Simulation summary

r2SCAN predicts that a (101) slab of Si2 W1 (Fddd) has a vacuum work function of 4.85 eV. As measured, Si2 W1 (I4/mmm) has a work function of 4.7 eV (300 K).
HSE06 predicts that Na2Li2ZnTeO6 (Fddd) has a calculated E_gap of 3.89 eV.
r2SCAN predicts that a (112̄0) slab of Cu3 In1 O6 Sc2 (P6₃/mcm) has a surface energy per unit area of 0.86 J/m².
r²SCAN+rVV10 predicts that K2Na3In4I9 (I4/mmm) has an atomic volume of 39.0 Å^3/atom.
r2SCAN gives spinel ZnSc₂Se₄ a bulk modulus K of 69 GPa.
PBEsol predicts that a (100) slab of Ba1 Pd1 Si1 (P2₁3) has a surface energy per unit area of 1.04 J/m².
r2SCAN predicts that a (110) slab of Ir2 Pb1 S4 (Fd3̄m) (remark: may be polar) has a surface energy per unit area of 0.60 J/m².
r²SCAN+rVV10 gives Sn2TeSe (R3m) a total magnetic moment per atom of 0.00 μ_B/atom.